Computed values

Crystal, Theory, Remark, ΔE_rxn (electronic) [eV], "Reaction free energy ΔG(T = 200 °C, p_i = 1 bar for each gas) [eV]", "Reaction free energy ΔG(T = 300 °C, p_i = 1 bar for each gas) [eV]", "Reaction free energy ΔG(T = 400 °C, p_i = 1 bar for each gas) [eV]"
overall reaction WCl6(g) + 2NH3(g) = W(s) + N2(g) + 6HCl(g), rev-vdW-DF2, "this method missed its lab check, putting depositions too far uphill", 2.96, -0.32, -0.87, -1.43
reaction Mo((CH3)3CN)2Cl2(g) + SiH4(g) → Mo(s) + 2 CH3C(CH2)CH3(g) + SiCl2(g) + 3 H2(g) + N2(g), r2SCAN+rVV10//rev-vdW-DF2, "this method missed its lab check, putting depositions too far uphill", 3.26, -0.68, -1.40, -2.11
reaction TiCl4(g) + 2 SiH3CH3(g) → TiSi2(s) + 2 CH4(g) + 4 HCl(g), RPBE//rev-vdW-DF2, "this method missed its lab check, putting depositions too far uphill", 2.45, 0.93, 0.60, 0.28